{"formula": "amorphous 3:1:2 indium-gallium-zinc oxide", "case": "O atom (bonded to 1 In, 1 Ga and 1 Zn; to 1 In, 1 Ga and 2 Zn without the defect; 3.10 Å from the defect) at interstitial H (charge +1; as a hydroxyl; nearest metals In at 2.5 Å, Zn at 2.5 Å, Zn at 2.5 Å, Ga at 2.7 Å and Ga at 3.0 Å)", "xc": "HSE06 on r²SCAN geometries", "remark": "such values missed their lab check; a learned potential made the glass", "quadrupole coupling C_Q of ¹⁷O [MHz]": 4.03}